First-principles data

amorphous HfO2 surface with an OH density of 6.7 nm⁻², GaCl3 adsorbed, slab cell with a surface area of 1.19 nm² / transition-state theory on r2SCAN+rVV10 (remark: not checked against measurements; includes a surface proton's move; one patch of a glass that a learned potential made) / Arrhenius activation energy of molecular desorption (250 °C): 2.30 eV / log10 of the prefactor of molecular desorption in s⁻¹ (250 °C): 17.3 / log10 of the rate constant of molecular desorption in s⁻¹ (150 °C): -10.1 / log10 of the rate constant of molecular desorption in s⁻¹ (250 °C): -4.8 / log10 of the rate constant of molecular desorption in s⁻¹ (350 °C): -1.3 / log10 of the rate constant of molecular desorption in s⁻¹ (450 °C): 1.3
amorphous SiO2 surface with an OH density of 4.1 nm⁻², GaCl3 adsorbed on a full inhibitor layer of (dimethylamino)trimethylsilane (bound by SiMe3(NMe2) + H* → SiC3H9* + C2H7N; 2.8 per nm²), slab cell with a surface area of 1.45 nm² / transition-state theory on HSE06-D3(BJ)//r2SCAN+rVV10 (remark: not checked against measurements; one patch of a glass that a learned potential made; the slab has a lower form; with estimated vibrations) / Arrhenius activation energy of molecular desorption (250 °C): 0.78 eV / log10 of the rate constant of molecular desorption in s⁻¹ (150 °C): 8.8 / log10 of the rate constant of molecular desorption in s⁻¹ (250 °C): 10.6 / log10 of the rate constant of molecular desorption in s⁻¹ (350 °C): 11.8
pristine Ru(0001), tricarbonyl(trimethylenemethane)ruthenium adsorbed on a full inhibitor layer of acetone (bound by acetone → C3H5O* + ½ H2; 4.4 per nm²), slab cell with a surface area of 1.57 nm² / transition-state theory on rev-vdW-DF2//r2SCAN+rVV10 (remark: not checked against measurements; it binds more strongly between the inhibitors; rates may be too high at low temperature; with estimated vibrations) / Arrhenius activation energy of molecular desorption (250 °C): 0.50 eV / log10 of the rate constant of molecular desorption in s⁻¹ (150 °C): 11.6 / log10 of the rate constant of molecular desorption in s⁻¹ (250 °C): 12.8
bare TiN(100), MoCl5 adsorbed on a full inhibitor layer of benzenethiol (bound by PhSH → C6H5S* + ½ H2; 2.8 per nm²), 1.78 nm² cell / transition-state theory on optB88-vdW//r2SCAN+rVV10 (remark: not checked against measurements; with estimated vibrations) / Arrhenius activation energy of molecular desorption (400 °C): 2.69 eV / log10 of the rate constant of molecular desorption in s⁻¹ (250 °C): -6.7 / log10 of the rate constant of molecular desorption in s⁻¹ (400 °C): -0.9 / log10 of the rate constant of molecular desorption in s⁻¹ (550 °C): 2.8